Q: What does HISS give for Sc3Se(110) (space group I-4) (7.8 Å film) (remark: doubtful: it includes the strain energy of another functional's geometry)?
A: The specific surface energy is 1.03 J m-2.

Q: What does PBEsol give for D022 niobium trialuminide(100) (space group I4/mmm) (7.6 Å film)?
A: The specific surface energy is 2.21 J m-2.

Task: estimate the LDA result for Sc2N(001) (space group I41/amd) (9.5 Å film) (remark: doubtful: it includes the strain energy of another functional's geometry).
Answer: specific surface energy 1.56 J m-2

Q: What does r²SCAN+SOC give for the (10-11) surface of Pd2CuIn4 (space group R-3m) (7.3 Å film) (remark: doubtful: it includes the strain energy of another functional's geometry)?
A: The specific surface energy is 0.75 J m-2.

Q: What does PET-OMat-S (machine-learned potential) give for MnFe4Ni(010) (space group Amm2) (4.2 Å film)?
A: The specific surface energy is 2.40 J m-2.

Task: estimate the LDA result for Ti6CoCu(100) (space group I4/mmm) (10.5 Å film) (remark: doubtful: it includes the strain energy of another functional's geometry).
Answer: specific surface energy 2.20 J m-2

Task: estimate the PET-OMat-S (machine-learned potential) result for NdCu2In(110) (space group Fm-3m) (4.7 Å film).
Answer: specific surface energy 0.93 J m-2

Q: What does r2SCAN give for the (110) surface of NbPdZn2 (space group P4/mmm) (4.1 Å film)?
A: The specific surface energy is 1.59 J m-2.

Task: estimate the HISS+SOC result for Pd2Al(100) (space group Pnma) (8.1 Å film) (remark: doubtful: it includes the strain energy of another functional's geometry).
Answer: specific surface energy 1.68 J m-2

Task: estimate the r²SCAN+SOC result for Sc2RuZn4(100) (space group P4/nmm) (10.0 Å film) (remark: doubtful: it includes the strain energy of another functional's geometry).
Answer: specific surface energy 1.59 J m-2

Q: What does PBEsol give for ZrWGe(001) (space group Pnma) (12.4 Å film)?
A: The specific surface energy is 2.42 J m-2.

Q: What does rev-vdW-DF2 give for the (100) surface of SrScHfPt2 (space group I-4m2) (4.5 Å film) (remark: doubtful: it includes the strain energy of another functional's geometry)?
A: The specific surface energy is 1.33 J m-2.